First-principles data

At the HISS+SOC level, the (010) surface of Be2ZnTe3 (Cc) (18.3 Å film) shows an electron affinity of 3.12 eV.

At the DFT-PBEsol level, the (110) surface of In2Te (C2/m) (8.2 Å film) shows an electron affinity of 4.25 eV.

According to PBEsol+U, a (001) slab of LaCrF6 (Fm-3m) (film 12.6 angstroms in thickness) has an electron affinity of 4.53 eV.

According to r2SCAN+D3(BJ)-ATM, a (010) slab of Ag2AuGaF6 (C2/m) (film 8.5 angstroms in thickness) has an electron affinity of 4.71 eV.

According to HISS, a (111) slab of Tl2ReCl6 (Fm-3m) (film 5.6 angstroms in thickness) (remark: not the ground state) has an electron affinity of 3.89 eV.

At the DFT (r2SCAN) level, a (11-20) slab of Na4AgCl5 (R-3m) (film 7.9 angstroms in thickness) shows an electron affinity of 2.17 eV.

At the DFT (r2SCAN) level, the (11-20) surface of MgPbSSe (P-6m2) (4.0 Å film) shows an electron affinity of 3.16 eV.

At the mBEEF level, a (001) slab of CuZrF6 (copper(II) hexafluorozirconate) (C2/m) (film 12.4 angstroms in thickness) shows an electron affinity of 7.37 eV.